Simulation summary

formula, space group, system, functional, remark, formation energy [eV per atom]
Ta3Nb2Ge, Cmmm, -, LDA, doubtful: it includes the strain energy of another functional's geometry, -0.10
Pt2AuTe3, P-3m1, -, PBEsol, -, -0.25
In4GaAs5, R3m, -, LAK, doubtful: it includes the strain energy of another functional's geometry, -0.43
NaLiRaSnSe4, I-4, -, PBEsol, -, -1.12
Pt3RhAl4, Im-3m, -, SCAN, -, -1.22
ordered GeS0.375Se0.375Te0.25, Cm, "atomically thin sheet, 1 layer thick", rVV10, -, -0.19
Ru4Rh3Ni, P-6m2, -, r2SCAN, -, 0.03
Ta7Cr6, R-3m, -, r2SCAN+rVV10, -, 0.08